Computed values

yttrium tantalum oxide YTaO4 (I41md)
functional: SevenNet-0 (machine-learned potential)
stiffness matrix element C44: 67.59 GPa
Hill-averaged Poisson ratio: 0.340
longitudinal acoustic velocity (polycrystalline average): 6.086 km/s
transverse elastic wave velocity in the polycrystal: 3.000 km/s
Debye temperature from elastic wave velocities: 420.4 K

FeSrO6I (P312)
functional: DFT-PBEsol
remark: not the ground state
stiffness matrix element C44: 39.92 GPa
largest atomic spin magnetic moment: 3.889 μB
Hill-averaged Poisson ratio: 0.307
longitudinal acoustic velocity (polycrystalline average): 5.535 km/s
transverse elastic wave velocity in the polycrystal: 2.919 km/s
Debye temperature from elastic wave velocities: 404.5 K

CoNi2InSb (P-6m2)
functional: SevenNet-0 (machine-learned potential)
stiffness matrix element C44: 24.30 GPa
Hill-averaged Poisson ratio: 0.400
longitudinal acoustic velocity (polycrystalline average): 4.489 km/s
transverse elastic wave velocity in the polycrystal: 1.832 km/s
Debye temperature from elastic wave velocities: 246.6 K

Ca2SrBaSb2O (I4mm)
functional: MACE-MPA-0 (machine-learned potential)
stiffness matrix element C44: 21.78 GPa
Hill-averaged Poisson ratio: 0.235
longitudinal acoustic velocity (polycrystalline average): 4.192 km/s
transverse elastic wave velocity in the polycrystal: 2.467 km/s
Debye temperature from elastic wave velocities: 263.3 K

intermetallic CoNi3 (R-3m)
functional: MACE-MPA-0 (machine-learned potential)
stiffness matrix element C44: 89.90 GPa
Hill-averaged Poisson ratio: 0.295
longitudinal acoustic velocity (polycrystalline average): 6.260 km/s
transverse elastic wave velocity in the polycrystal: 3.375 km/s
Debye temperature from elastic wave velocities: 505.2 K

scandium iridium silicide Sc4Ir2Si (R-3m)
functional: MACE-MPA-0 (machine-learned potential)
stiffness matrix element C44: 49.58 GPa
Hill-averaged Poisson ratio: 0.369
longitudinal acoustic velocity (polycrystalline average): 4.432 km/s
transverse elastic wave velocity in the polycrystal: 2.022 km/s
Debye temperature from elastic wave velocities: 255.0 K

lithium barium cadmium germanide Li2BaCd2Ge2 (R-3m)
functional: PET-MAD-S 1.6 (machine-learned potential)
stiffness matrix element C44: 24.66 GPa
Hill-averaged Poisson ratio: 0.178
longitudinal acoustic velocity (polycrystalline average): 3.880 km/s
transverse elastic wave velocity in the polycrystal: 2.429 km/s
Debye temperature from elastic wave velocities: 279.7 K

Cs2PbCl2Br2 (I4/mmm)
functional: PET-OMat-S (machine-learned potential)
stiffness matrix element C44: 3.86 GPa
Hill-averaged Poisson ratio: 0.301
longitudinal acoustic velocity (polycrystalline average): 2.449 km/s
transverse elastic wave velocity in the polycrystal: 1.306 km/s
Debye temperature from elastic wave velocities: 123.9 K

Al2Ga4N3As3 (R3)
functional: SevenNet-l3i5 (machine-learned potential)
stiffness matrix element C44: 16.45 GPa
highest Γ-point phonon frequency of the simulation cell: 527.1 1/cm
Hill-averaged Poisson ratio: 0.361
theoretical Vickers hardness (Hv, empirical model): 2.523 GPa
longitudinal acoustic velocity (polycrystalline average): 3.947 km/s
transverse elastic wave velocity in the polycrystal: 1.839 km/s

intermetallic VWPd (P4/nmm)
functional: PET-OMat-S (machine-learned potential)
stiffness matrix element C44: 37.11 GPa
Hill-averaged Poisson ratio: 0.445
longitudinal acoustic velocity (polycrystalline average): 4.167 km/s
transverse elastic wave velocity in the polycrystal: 1.312 km/s
Debye temperature from elastic wave velocities: 180.4 K

Ti2ZrHfMg4O12 (R3)
functional: SevenNet-0+D3(BJ) (machine-learned potential)
stiffness matrix element C44: 72.51 GPa
highest Γ-point phonon frequency of the simulation cell: 749.9 1/cm
mixing energy relative to Mg2ZrTiO6 and Mg2HfTiO6 in the R3 structure: 0.413 meV per atom
Hill-averaged Poisson ratio: 0.305
longitudinal acoustic velocity (polycrystalline average): 7.277 km/s
transverse elastic wave velocity in the polycrystal: 3.853 km/s

MgPb2Sn2S5 (R3m)
functional: MACE-MPA-0 (machine-learned potential)
stiffness matrix element C44: 36.06 GPa
Hill-averaged Poisson ratio: 0.316
longitudinal acoustic velocity (polycrystalline average): 3.873 km/s
transverse elastic wave velocity in the polycrystal: 2.007 km/s
Debye temperature from elastic wave velocities: 230.3 K